Calculated properties

| crystal | system | method | remark | result |
|---|---|---|---|---|
| reaction Hf(N(CH3)2)CpN* → Hf(N(CH3)2)(Cp)* + N* on Hf/N-terminated HfN(100) | - | RPBE//rev-vdW-DF2 | this method puts whole depositions too far uphill | reaction energy (each species adsorbed separately) 2.24 eV |
| bond-breaking step that turns adsorbed CH₂CC into adsorbed CHCC plus hydrogen adatom on Co/Si-terminated CoSi₂(110) | - | RPBE//rev-vdW-DF2 | not checked against measurements | reaction energy (each species adsorbed separately) 0.23 eV |
| reaction Zr(CH3)(Cp)* → Zr(Cp)* + CH3* on Al-terminated D023-ZrAl3(110) | - | r²SCAN+rVV10//rev-vdW-DF2 | this method puts whole depositions too far uphill | reaction energy (each species adsorbed separately) 0.01 eV |
| otherwise uncovered (10-10) surface of InN | reaction Ga(CH3)2* + H* → GaCH3* + CH4(g) (elimination from an adsorbed fragment; the group's CH3 leaves with the other site's H) at two bonded surface atoms (In-H and N-Ga(CH3)2), lateral cell area of 1.61 nm² | HSE06-D3(BJ)//r²SCAN+rVV10 | not checked against measurements; a carrier lies partly on the slab's underside; its electronic state is in doubt; the surface rearranged as it relaxed | reaction energy (to the separated products) 0.65 eV; reaction energy (to the adsorbed products, before desorption) 0.38 eV; desorption energy of the gaseous product 0.26 eV |
| O₂* splitting into 2 O* on Ru(10-15) precovered with 1.2 dmbd per nm² | 1.69 nm² cell, dmbd: 2,3-dimethylbutadiene | RPBE//rev-vdW-DF2 | not checked against measurements; an adsorbed state may be short-lived; it may split as it lands | reaction energy (each species adsorbed separately) -3.54 eV |
| surface reaction SiHF₂(a) → SiHF(a) + F(a) on the Si termination of HfSi(210) (unit cell axes b < c < a) | - | rev-vdW-DF2 | not checked against measurements | reaction energy (each species adsorbed separately) -0.24 eV |
| reaction Ni(CO)₄* → Ni(CO)₃* + CO* on Ni-terminated δ-Ni₂Si(100) (axes b < a < c) | - | RPBE//rev-vdW-DF2 | this method puts whole depositions too far uphill | reaction energy (each species adsorbed separately) -1.65 eV |
| MoCl₄* + SiCl₃* → MoCl₃* + SiCl₄* on Mo/Si-terminated t-MoSi₂(110) | - | r²SCAN+rVV10//rev-vdW-DF2 | this method puts whole depositions too far uphill | reaction energy (each species adsorbed separately) 0.80 eV |
| hydroxylated hexagonal La2O3(0001), with 10.0 OH per nm² | reaction O-AlCl2* + H2O → O-AlCl(OH)* + HCl (co-reactant's ligand exchange; following O-H* + AlCl3 → O-AlCl2* + HCl; the grafted Al is bonded to one O and one OH of the surface), 1.20 nm² cell | HSE06-D3(BJ)//r²SCAN+rVV10 | not checked against measurements; other bonds change too | reaction energy (from the separated reactants to the separated products) 0.53 eV; reaction energy (from the separated reactants to the adsorbed products, before desorption) 0.23 eV; desorption energy of the gaseous product 0.30 eV |
| otherwise clean Ge(001)-(2×1) surface | reaction SiCl3* → SiCl2* + Cl* (decomposition of an adsorbed fragment; the group's Cl moves to a surface Ge atom that is two bonds from its site, and its Si atom bonds to a surface Ge atom that is two bonds from its site) at the two atoms of one dimer (Ge-SiCl3 and Ge-Cl), lateral cell area of 2.56 nm² | RPBE//r²SCAN+rVV10 | not checked against measurements; a state with two lone dangling bonds may have a lower, spin-polarized form | reaction energy 0.64 eV |
| Al(C₂H₅)F* dissociation into AlF* and C₂H₅* on the Al/Ru-terminated RuAl(110) surface | - | rev-vdW-DF2 | this method puts whole depositions too far uphill | reaction energy (each species adsorbed separately) -0.38 eV |
| GeSe in the amorphous state | reaction Ge-Se + HF → Ge-F + H-Se of one molecule with one Ge-Se bond, for cleavage of one representative 2.37 Å bond between the attacked Ge, bound to 2 Se and 2 Ge, and the leaving Se, bridging 2 Ge at 107° | PBE0-D3(BJ) on r²SCAN+rVV10 geometries | the same calculation in r2SCAN+rVV10 missed its lab check on reaction energies; a learned potential made the glass | reaction energy (from the free gas and the empty glass, negative if favourable) 0.63 eV |